Relaxed structures from a DFT study of O on Sb's site at the Ga core of the 90° Shockley partial in GaSb (F-43m)

They can include metastable forms and reference structures, such as a clean host or a free molecule. Learned potentials proposed many of the starting structures, and made any amorphous part.

The defect in the dipole's cell (Ga288OSb287, charge +1), relaxed in r2SCAN:
576
Lattice="21.2393 -21.3152 0.0118 23.7565 21.3152 -0.032 0 0 17.3492" pbc="T T T"
Sb 22.127 -18.206 0.014
Ga 24.604 -17.309 0.013
Sb 24.493 -14.655 0.008
Sb 16.973 -14.628 0.017
Ga 19.486 -13.746 0.016
Ga 26.966 -13.74 0.011
Sb 11.878 -11.074 0.034
Sb 19.445 -11.083 0.017
Sb 26.928 -11.095 0.006
Ga 21.957 -10.207 0.01
Ga 14.388 -10.133 0.033
Sb 29.432 -7.582 -0.002
Sb 21.987 -7.547 0.014
Sb 14.413 -7.429 0.034
Ga 24.496 -6.661 0.006
Ga 31.92 -6.709 0.017
Ga 9.304 -6.614 0.022
Ga 16.975 -6.638 0.019
Sb 31.967 -4.057 0.017
Sb 9.209 -3.951 0.03
Sb 17.111 -3.981 0.005
Sb 24.609 -3.999 0.008
Ga 4.157 -3.101 0.025
Ga 19.652 -3.097 0.015
Ga 27.121 -3.106 -0.003
Ga 1.229 0.45 0.028
Ga 8.528 0.451 0.022
Ga 22.452 0.457 0.022
Sb 22.833 3.099 0.006
Sb 38.35 3.067 0.007
Ga 25.365 4.008 0.003
Ga 40.846 4.025 -0.008
Ga 18.034 4.086 -0.009
Sb 33.097 6.614 0.029
Sb 18.078 6.71 0.001
Sb 25.493 6.666 0.003
Ga 28.017 7.55 0.006
Ga 35.627 7.538 0.003
Ga 20.562 7.578 -0.004
Sb 13.129 10.17 -0.016
Sb 20.58 10.22 0.003
Sb 28.062 10.214 0.003
Ga 15.61 11.041 0.026
Ga 23.066 11.115 -0.005
Ga 30.579 11.104 0.016
Sb 23.027 13.769 -0.007
Sb 30.556 13.774 0.002
Ga 18.054 14.573 -0.013
Ga 25.519 14.66 -0.008
Sb 25.416 17.317 -0.015
Ga 20.403 18.184 -0.015
Sb 3.774 -0.447 0.082
Sb 19.905 -0.445 0.065
Ga 15.086 0.725 0.14
Ga 33.072 3.917 0.073
Sb 15.584 13.679 0.068
Ga 34.466 -3.263 0.19
Ga 12.701 0.958 0.573
Sb 34.984 -0.682 0.695
Sb 37.623 -0.655 1.918
Sb 11.885 3.061 2.027
Sb 30.638 -11.13 2.147
Sb 13.203 -3.648 2.103
Ga 15.848 -3.034 2.129
Sb 31.097 -0.501 2.122
Ga 26.265 0.459 2.095
Ga 42.514 0.475 2.138
Ga 7.069 4.013 2.144
Ga 9.432 7.553 2.099
Ga 24.123 18.194 2.15
Sb 18.389 -18.188 2.179
Ga 20.88 -17.292 2.181
Sb 28.206 -14.657 2.163
Sb 20.755 -14.639 2.179
Ga 15.655 -13.782 2.185
Ga 23.248 -13.756 2.173
Sb 15.648 -11.088 2.183
Sb 23.205 -11.102 2.173
Ga 33.13 -10.296 2.158
Ga 18.177 -10.201 2.189
Ga 25.696 -10.212 2.173
Ga 10.624 -10.135 2.207
Sb 33.115 -7.669 2.165
Sb 25.719 -7.56 2.172
Sb 18.212 -7.527 2.198
Sb 10.627 -7.422 2.203
Ga 20.743 -6.657 2.184
Ga 28.214 -6.685 2.163
Ga 13.129 -6.419 2.185
Sb 5.47 -3.967 2.204
Sb 20.86 -3.994 2.193
Sb 28.304 -4.027 2.165
Ga 38.004 -3.271 2.169
Ga 30.797 -3.16 2.188
Ga 23.389 -3.098 2.174
Sb 23.707 -0.447 2.157
Ga 5.072 0.458 2.239
Sb 4.613 3.1 2.17
Sb 19.109 3.099 2.183
Sb 26.63 3.106 2.155
Ga 36.933 3.865 2.169
Ga 21.623 3.994 2.179
Ga 29.204 3.972 2.163
Ga 14.281 4.104 2.152
Sb 29.295 6.649 2.165
Sb 36.884 6.577 2.161
Sb 14.35 6.721 2.167
Sb 21.75 6.651 2.17
Ga 16.84 7.546 2.176
Ga 31.841 7.518 2.21
Ga 24.252 7.559 2.171
Sb 16.851 10.181 2.19
Sb 24.301 10.22 2.169
Sb 31.871 10.219 2.186
Ga 19.326 11.081 2.173
Ga 26.808 11.118 2.169
Sb 19.289 13.729 2.171
Sb 26.789 13.78 2.165
Ga 21.763 14.634 2.163
Ga 29.298 14.687 2.176
Sb 21.653 17.288 2.152
Sb 23.778 20.854 2.155
Ga 35.588 -6.819 2.277
Ga 7.986 -3.032 2.263
Sb 16.101 -0.404 2.308
Ga 18.694 0.463 2.261
Sb 34.286 3.012 2.294
Sb 35.56 -4.187 2.378
Sb 7.668 -0.377 2.357
Ga 33.544 0.445 2.611
Sb 41.227 -0.462 4.243
Ga 29.863 0.447 4.241
Ga 38.651 0.455 4.201
Sb 10.685 6.691 4.249
Sb 22.134 -18.203 4.346
Ga 24.61 -17.305 4.344
Sb 24.487 -14.658 4.34
Sb 16.969 -14.642 4.346
Ga 19.483 -13.759 4.344
Ga 26.968 -13.78 4.333
Sb 19.449 -11.097 4.346
Sb 26.914 -11.134 4.335
Ga 29.397 -10.271 4.318
Ga 21.958 -10.216 4.342
Ga 14.386 -10.14 4.337
Sb 21.99 -7.557 4.343
Sb 29.386 -7.637 4.33
Sb 14.41 -7.433 4.322
Ga 31.883 -6.856 4.333
Ga 24.494 -6.663 4.337
Sb 31.881 -4.239 4.331
Sb 24.609 -4.007 4.334
Ga 27.114 -3.115 4.329
Sb 3.767 -0.464 4.343
Sb 27.373 -0.459 4.303
Ga 1.256 0.46 4.324
Ga 22.492 0.458 4.347
Sb 15.334 2.97 4.296
Sb 8.278 3.121 4.325
Sb 22.856 3.104 4.336
Sb 38.319 3.1 4.321
Ga 17.841 3.926 4.337
Ga 25.389 4.009 4.325
Ga 40.842 4.012 4.308
Ga 10.711 4.056 4.281
Sb 18.002 6.598 4.343
Sb 25.515 6.675 4.329
Ga 20.497 7.509 4.335
Ga 35.627 7.516 4.34
Ga 13.143 7.592 4.331
Ga 28.041 7.574 4.329
Sb 13.122 10.213 4.338
Sb 20.549 10.168 4.335
Sb 28.098 10.252 4.331
Ga 23.036 11.084 4.336
Ga 30.624 11.176 4.343
Sb 23.008 13.743 4.332
Sb 30.646 13.876 4.337
Ga 18.054 14.595 4.349
Ga 25.499 14.639 4.329
Sb 25.388 17.296 4.32
Ga 20.41 18.201 4.315
Sb 11.879 -11.094 4.362
Ga 16.96 -6.589 4.36
Ga 9.419 -6.407 4.376
Sb 39.218 -4.072 4.363
Sb 17.027 -3.915 4.372
Sb 9.52 -3.658 4.388
Ga 4.12 -3.122 4.356
Ga 19.604 -3.088 4.354
Ga 12.32 -2.527 4.407
Sb 19.918 -0.438 4.411
Sb 30.43 3.063 4.359
Sb 33.09 6.6 4.409
Ga 15.621 11.028 4.366
Sb 15.604 13.655 4.408
Ga 34.289 -3.29 4.544
Ga 14.639 0.225 4.508
Ga 33.054 3.901 4.468
O 12.81 -0.606 4.642
Ga 9.001 0.538 4.552
Sb 33.794 -0.696 5.068
Ga 11.364 0.359 5.568
Sb 31.142 -0.674 6.26
Sb 11.903 2.977 6.349
Sb 37.661 -0.503 6.433
Ga 42.491 0.46 6.417
Ga 9.444 7.545 6.433
Sb 18.362 -18.199 6.513
Ga 20.862 -17.306 6.513
Sb 20.742 -14.65 6.516
Sb 28.208 -14.648 6.501
Ga 23.239 -13.77 6.511
Ga 15.701 -13.731 6.513
Sb 15.671 -11.056 6.501
Sb 23.193 -11.114 6.513
Sb 30.641 -11.129 6.482
Ga 33.121 -10.261 6.519
Ga 10.621 -10.154 6.528
Ga 18.196 -10.191 6.51
Ga 25.684 -10.228 6.5
Sb 25.7 -7.579 6.506
Sb 33.11 -7.634 6.53
Sb 10.63 -7.451 6.53
Sb 18.23 -7.527 6.507
Ga 20.755 -6.656 6.51
Ga 28.195 -6.723 6.5
Ga 13.154 -6.527 6.494
Sb 28.254 -4.078 6.504
Sb 5.445 -3.993 6.514
Sb 20.874 -3.999 6.503
Ga 30.741 -3.277 6.479
Ga 37.962 -3.169 6.511
Ga 23.401 -3.102 6.501
Ga 7.944 -3.043 6.491
Sb 23.718 -0.452 6.503
Sb 7.451 -0.412 6.521
Ga 4.941 0.459 6.506
Ga 26.236 0.475 6.487
Sb 4.614 3.112 6.494
Sb 19.095 3.09 6.503
Sb 26.609 3.118 6.503
Ga 7.074 4.024 6.494
Ga 14.317 4.019 6.464
Ga 21.617 3.986 6.495
Ga 29.163 4.007 6.496
Ga 37.038 3.995 6.528
Sb 21.748 6.646 6.5
Sb 14.335 6.658 6.485
Sb 29.278 6.672 6.507
Sb 36.949 6.665 6.506
Ga 16.82 7.524 6.511
Ga 24.254 7.547 6.496
Ga 31.816 7.551 6.543
Sb 16.844 10.164 6.533
Sb 24.3 10.207 6.499
Sb 31.859 10.236 6.519
Ga 19.326 11.058 6.504
Ga 26.806 11.101 6.499
Sb 19.3 13.703 6.501
Sb 26.78 13.764 6.495
Ga 21.763 14.643 6.498
Ga 29.286 14.664 6.496
Sb 21.658 17.302 6.489
Ga 24.13 18.207 6.487
Sb 23.802 20.869 6.455
Ga 35.596 -6.806 6.581
Sb 35.566 -4.174 6.65
Sb 13.244 -3.815 6.572
Ga 15.832 -3.028 6.613
Ga 18.601 0.463 6.554
Sb 34.518 3.065 6.637
Sb 15.967 -0.371 6.744
Ga 35.233 0.491 6.946
Sb 11.114 -0.445 8.207
Ga 30.125 0.449 8.541
Ga 10.717 4.006 8.517
Sb 14.438 -7.492 8.648
Ga 11.708 -3.015 8.64
Sb 27.537 -0.462 8.588
Sb 41.383 -0.463 8.622
Ga 38.899 0.439 8.552
Ga 22.487 0.457 8.645
Sb 30.467 3.092 8.636
Sb 10.67 6.65 8.582
Ga 13.132 7.549 8.648
Sb 22.13 -18.206 8.678
Ga 24.607 -17.311 8.674
Sb 24.495 -14.655 8.675
Sb 16.972 -14.628 8.688
Ga 19.485 -13.746 8.686
Ga 26.967 -13.737 8.656
Sb 11.879 -11.085 8.701
Sb 19.444 -11.084 8.685
Sb 26.927 -11.093 8.666
Ga 14.4 -10.176 8.672
Ga 21.956 -10.207 8.681
Ga 29.42 -10.227 8.65
Sb 29.43 -7.579 8.67
Sb 21.986 -7.547 8.683
Ga 16.986 -6.656 8.687
Ga 24.495 -6.66 8.677
Ga 31.919 -6.707 8.69
Ga 9.3 -6.622 8.706
Sb 31.965 -4.056 8.691
Sb 39.207 -4.1 8.655
Sb 9.21 -3.964 8.697
Sb 17.131 -4 8.706
Sb 24.609 -3.999 8.675
Ga 4.158 -3.098 8.69
Ga 19.667 -3.106 8.685
Ga 27.12 -3.105 8.668
Sb 19.959 -0.456 8.653
Sb 3.817 -0.439 8.72
Ga 8.639 0.431 8.704
Ga 1.26 0.453 8.681
Sb 8.279 3.096 8.653
Sb 22.84 3.101 8.667
Sb 38.349 3.068 8.681
Sb 15.521 3.231 8.673
Ga 33.07 3.913 8.745
Ga 25.369 4.008 8.668
Ga 40.845 4.026 8.664
Ga 17.994 4.059 8.683
Sb 33.095 6.609 8.7
Sb 18.069 6.689 8.681
Sb 25.494 6.666 8.672
Ga 28.017 7.548 8.678
Ga 35.625 7.531 8.672
Ga 20.552 7.568 8.674
Sb 13.125 10.175 8.657
Sb 20.577 10.213 8.677
Sb 28.06 10.211 8.675
Ga 15.609 11.042 8.7
Ga 23.063 11.112 8.668
Ga 30.577 11.099 8.692
Sb 15.583 13.68 8.742
Sb 23.027 13.768 8.666
Sb 30.554 13.767 8.675
Ga 18.054 14.574 8.661
Ga 25.519 14.662 8.664
Sb 25.417 17.32 8.655
Ga 20.403 18.185 8.659
Ga 34.465 -3.263 8.864
Ga 14.946 0.677 9.031
Sb 34.979 -0.681 9.372
Ga 12.674 0.648 10.022
Sb 37.621 -0.652 10.594
Sb 13.237 -3.881 10.729
Sb 11.886 3.132 10.696
Ga 9.434 7.551 10.747
Ga 20.883 -17.29 10.849
Sb 20.755 -14.637 10.85
Sb 28.195 -14.623 10.816
Ga 23.249 -13.755 10.842
Sb 23.202 -11.1 10.846
Sb 30.638 -11.13 10.808
Ga 33.127 -10.29 10.831
Ga 25.695 -10.212 10.84
Sb 33.114 -7.665 10.839
Sb 25.716 -7.558 10.845
Ga 28.212 -6.685 10.837
Ga 13.172 -6.562 10.796
Sb 28.3 -4.026 10.839
Ga 38.003 -3.268 10.844
Ga 15.861 -3.05 10.834
Ga 23.4 -3.099 10.846
Sb 31.086 -0.5 10.799
Sb 23.715 -0.447 10.81
Ga 26.267 0.457 10.76
Ga 42.522 0.48 10.803
Sb 4.601 3.099 10.834
Sb 19.154 3.104 10.847
Sb 26.629 3.103 10.824
Ga 36.932 3.864 10.844
Ga 21.648 4.004 10.845
Ga 29.201 3.966 10.835
Ga 7.033 4.06 10.782
Ga 14.288 4.146 10.8
Sb 29.292 6.642 10.838
Sb 36.882 6.576 10.835
Sb 21.765 6.658 10.842
Sb 14.356 6.754 10.84
Ga 16.849 7.564 10.848
Ga 24.262 7.564 10.842
Sb 24.304 10.223 10.841
Ga 19.333 11.09 10.845
Ga 26.809 11.117 10.842
Sb 19.293 13.737 10.844
Sb 26.787 13.78 10.838
Ga 21.767 14.64 10.836
Ga 29.294 14.682 10.846
Sb 21.657 17.293 10.824
Ga 24.126 18.2 10.819
Sb 23.79 20.86 10.807
Sb 18.389 -18.182 10.852
Ga 15.654 -13.784 10.858
Sb 15.647 -11.093 10.854
Ga 10.619 -10.163 10.877
Ga 18.178 -10.213 10.861
Sb 10.632 -7.467 10.867
Sb 18.216 -7.543 10.871
Ga 20.744 -6.661 10.855
Sb 5.455 -3.969 10.873
Sb 20.875 -3.998 10.864
Ga 30.793 -3.16 10.862
Ga 7.963 -3.032 10.904
Sb 16.421 -0.437 10.909
Ga 5.083 0.457 10.893
Ga 18.906 0.451 10.879
Ga 31.836 7.505 10.883
Sb 16.857 10.195 10.863
Sb 31.865 10.2 10.858
Ga 35.588 -6.816 10.951
Sb 7.671 -0.367 11.024
Sb 34.282 3.011 10.968
Sb 35.56 -4.184 11.053
Ga 33.535 0.444 11.286
Sb 12.687 -0.403 12.529
Ga 12.071 -2.983 12.934
Sb 41.237 -0.458 12.912
Ga 29.849 0.445 12.921
Ga 38.658 0.457 12.875
Sb 15.444 3.11 12.943
Ga 10.674 4.099 12.888
Sb 10.666 6.725 12.919
Sb 22.129 -18.201 13.018
Ga 24.604 -17.303 13.014
Sb 24.484 -14.655 13.012
Sb 16.966 -14.631 13.028
Ga 19.485 -13.759 13.021
Ga 26.962 -13.768 13.002
Sb 11.88 -11.105 13.038
Sb 19.447 -11.098 13.026
Sb 26.911 -11.125 13.007
Ga 29.4 -10.278 12.988
Ga 14.392 -10.158 13.021
Ga 21.957 -10.214 13.019
Sb 21.986 -7.554 13.023
Sb 29.387 -7.641 13.003
Sb 14.413 -7.466 13.003
Ga 31.883 -6.856 13.009
Ga 24.492 -6.664 13.015
Ga 16.961 -6.618 13.036
Ga 9.384 -6.5 13.041
Sb 31.879 -4.238 13.006
Sb 39.221 -4.067 13.037
Sb 24.609 -4.005 13.014
Sb 17.06 -3.947 13.042
Sb 9.409 -3.788 13.041
Ga 4.114 -3.116 13.026
Ga 19.633 -3.092 13.029
Ga 27.113 -3.114 13.007
Sb 3.752 -0.458 12.995
Sb 27.354 -0.456 12.985
Ga 15.158 0.447 13.033
Ga 1.245 0.462 12.987
Ga 22.556 0.455 13.027
Sb 22.874 3.106 13.006
Sb 30.423 3.06 13.035
Sb 38.32 3.103 12.996
Sb 8.2 3.241 12.987
Ga 17.93 3.993 13.004
Ga 25.398 4.008 12.999
Ga 40.843 4.02 12.985
Sb 18.04 6.643 13.013
Sb 25.517 6.672 13.003
Ga 20.529 7.537 13.008
Ga 35.625 7.51 13.016
Ga 13.132 7.604 13.002
Ga 28.039 7.564 13.003
Sb 13.122 10.224 13.012
Sb 20.563 10.187 13.008
Sb 28.088 10.237 13.005
Ga 15.623 11.035 13.04
Ga 23.048 11.095 13.01
Ga 30.61 11.145 13.016
Sb 23.012 13.751 13.006
Sb 30.619 13.834 13.008
Ga 18.057 14.6 13.022
Ga 25.502 14.644 13.003
Sb 25.386 17.299 12.994
Ga 20.414 18.205 12.989
Sb 20.02 -0.449 13.08
Ga 33.049 3.897 13.144
Sb 33.087 6.594 13.085
Sb 15.606 13.661 13.082
Ga 34.287 -3.289 13.219
Ga 8.737 0.669 13.286
Sb 33.79 -0.694 13.744
Ga 11.02 0.649 14.246
Sb 31.136 -0.674 14.937
Sb 11.83 3.106 15.036
Sb 37.665 -0.501 15.106
Ga 42.494 0.462 15.092
Ga 14.308 4.018 15.12
Sb 14.332 6.662 15.15
Ga 9.436 7.552 15.114
Sb 23.803 20.872 15.129
Sb 18.363 -18.197 15.189
Ga 20.865 -17.306 15.192
Sb 20.744 -14.65 15.194
Sb 28.189 -14.612 15.189
Ga 23.241 -13.769 15.188
Ga 15.698 -13.717 15.203
Sb 23.193 -11.113 15.19
Sb 30.64 -11.124 15.162
Sb 15.663 -11.037 15.202
Ga 33.122 -10.261 15.197
Ga 10.62 -10.163 15.205
Ga 18.194 -10.192 15.194
Ga 25.687 -10.232 15.181
Sb 25.7 -7.581 15.185
Sb 33.112 -7.634 15.206
Sb 10.633 -7.467 15.206
Sb 18.225 -7.529 15.195
Ga 20.751 -6.653 15.194
Ga 28.196 -6.728 15.176
Ga 13.166 -6.546 15.189
Sb 28.253 -4.081 15.181
Sb 5.427 -4.004 15.188
Sb 20.877 -3.994 15.192
Sb 13.227 -3.856 15.186
Ga 30.74 -3.278 15.157
Ga 37.963 -3.168 15.185
Ga 23.403 -3.1 15.185
Ga 7.92 -3.049 15.184
Ga 15.827 -3.029 15.231
Sb 7.309 -0.434 15.223
Sb 23.707 -0.448 15.219
Ga 4.833 0.455 15.204
Ga 18.733 0.458 15.229
Ga 26.228 0.475 15.185
Sb 4.588 3.115 15.176
Sb 19.138 3.1 15.172
Sb 26.605 3.117 15.185
Ga 21.645 3.994 15.17
Ga 29.159 4.005 15.176
Ga 37.04 3.997 15.205
Ga 7.029 4.074 15.181
Sb 21.762 6.653 15.175
Sb 29.276 6.669 15.184
Sb 36.949 6.668 15.185
Ga 16.821 7.53 15.18
Ga 24.263 7.55 15.172
Ga 31.814 7.547 15.22
Sb 16.845 10.17 15.206
Sb 24.302 10.209 15.175
Sb 31.857 10.229 15.195
Ga 19.328 11.061 15.178
Ga 26.807 11.099 15.174
Sb 19.301 13.707 15.176
Sb 26.775 13.76 15.17
Ga 21.765 14.646 15.173
Ga 29.28 14.653 15.17
Sb 21.659 17.304 15.164
Ga 24.132 18.209 15.164
Ga 35.597 -6.805 15.256
Sb 35.567 -4.173 15.324
Sb 16.162 -0.375 15.317
Sb 34.519 3.067 15.312
Ga 35.235 0.492 15.618
Sb 10.938 -0.478 16.714
Ga 11.71 -3.001 17.245
Ga 38.902 0.438 17.227
Ga 30.128 0.451 17.221
Ga 10.695 4.051 17.232
Ga 29.421 -10.23 17.333
Sb 39.208 -4.101 17.33
Sb 27.54 -0.462 17.274
Sb 41.387 -0.464 17.298
Sb 8.262 3.114 17.313
Sb 30.469 3.094 17.314
Sb 15.554 3.299 17.336
Sb 10.663 6.682 17.282
Ga 13.14 7.542 17.324
